{"formula": "defect complex V_O + 2 F near the heterointerface of an amorphous HfO2 film on amorphous In2O3", "case": "depth in a-In2O3 = 0.6 Å, relative to interface 1", "xc": "TASK", "remark": "one site in one model; a metastable level in HSE06; the glass itself may hold the carrier; the same calculation in HSE06 missed its lab check", "Fermi level above the amorphous In2O3 VBM at which charge states +2 and +1 have equal formation energy [eV]": 0.04, "Fermi level above the amorphous In2O3 VBM at which charge states +1 and 0 have equal formation energy [eV]": 0.15}